First-principles data

r²SCAN+rVV10 gives C8H3NOS2 (No. 14) an average Bader volume of C of 10.0 Å3, an average Bader volume of H of 6.1 Å3, an average Bader volume of O of 16.8 Å3, an average Bader volume of N of 23.2 Å3 and an average Bader volume of S of 23.7 Å3. DFT-r2SCAN gives Y2Ni7 (P63/mmc) an average Bader volume of Y of 14.2 Å3 and an average Bader volume of Ni of 13.7 Å3. DFT-r2SCAN predicts that Ni2CoSe2 (No. 72) has an average Bader volume of Ni of 11.3 Å3, an average Bader volume of Co of 10.3 Å3 and an average Bader volume of Se of 17.9 Å3. r²SCAN+rVV10 gives C7H5F2NO (No. 4) an average Bader volume of C of 9.4 Å3, an average Bader volume of H of 5.3 Å3, an average Bader volume of O of 16.7 Å3, an average Bader volume of N of 13.6 Å3 and an average Bader volume of F of 15.1 Å3. DFT-r2SCAN predicts that YPt2ZnGa (No. 119) has an average Bader volume of Y of 14.9 Å3, an average Bader volume of Pt of 24.8 Å3, an average Bader volume of Zn of 12.8 Å3 and an average Bader volume of Ga of 13.9 Å3. DFT-r2SCAN gives Sr2CuAu3Sn4 (No. 115) an average Bader volume of Sr of 20.2 Å3, an average Bader volume of Cu of 18.5 Å3, an average Bader volume of Au of 28.6 Å3 and an average Bader volume of Sn of 25.0 Å3. DFT-r2SCAN predicts that LaAg(SO4)2 (No. 2) has an average Bader volume of Ag of 18.1 Å3, an average Bader volume of La of 17.6 Å3, an average Bader volume of S of 3.5 Å3 and an average Bader volume of O of 13.9 Å3. r²SCAN+rVV10 gives C12H11N3O5 (No. 4) an average Bader volume of C of 9.6 Å3, an average Bader volume of H of 4.8 Å3, an average Bader volume of O of 16.2 Å3 and an average Bader volume of N of 12.0 Å3. DFT-r2SCAN predicts that Dy3S2Cl5 (No. 62) has an average Bader volume of Dy of 15.4 Å3, an average Bader volume of S of 26.2 Å3 and an average Bader volume of Cl of 26.9 Å3. DFT-r2SCAN gives GdBi3V4O16 (C222) an average Bader volume of Gd of 14.1 Å3, an average Bader volume of Bi of 16.1 Å3, an average Bader volume of V of 7.5 Å3 and an average Bader volume of O of 15.5 Å3. DFT-r2SCAN predicts that Pr3Si2 (No. 127) has an average Bader volume of Pr of 25.8 Å3 and an average Bader volume of Si of 29.4 Å3. r²SCAN+U predicts that CaBiNiO5 (No. 14) has an average Bader volume of Ca of 12.8 Å3, an average Bader volume of Bi of 13.9 Å3, an average Bader volume of Ni of 9.2 Å3 and an average Bader volume of O of 16.8 Å3. DFT-r2SCAN predicts that MnRuIr6 (No. 187) has an average Bader volume of Mn of 9.0 Å3, an average Bader volume of Ru of 12.4 Å3 and an average Bader volume of Ir of 15.1 Å3. DFT-r2SCAN predicts that K2LiSbO4 (No. 82) has an average Bader volume of K of 19.4 Å3, an average Bader volume of Li of 3.2 Å3, an average Bader volume of Sb of 13.0 Å3 and an average Bader volume of O of 18.7 Å3. r²SCAN+U predicts that NaCu2UBr8 (No. 2) has an average Bader volume of Na of 9.8 Å3, an average Bader volume of Cu of 14.6 Å3, an average Bader volume of U of 20.3 Å3 and an average Bader volume of Br of 39.4 Å3. DFT-r2SCAN predicts that Tb2OsB6 (No. 55) has an average Bader volume of Tb of 13.7 Å3, an average Bader volume of Os of 16.1 Å3 and an average Bader volume of B of 9.0 Å3.